First-principles data

Within HSE06 hybrid DFT, tetragonal Ba2TiVO6(110) (space group No. 139) (Ba2O2-terminated, with TiVO4 beneath, from the bulk band edges) is found to have an E_vac − E_VBM of 3.07 eV.

orthorhombic Ba2SrTi3O9(010) (space group No. 35) (terminated by a half-occupied layer of O, with BaTiO, 2 O and SrTiO beneath, from the bulk band edges) was studied in r2SCAN meta-GGA, where its E_vac − E_VBM equals 5.91 eV.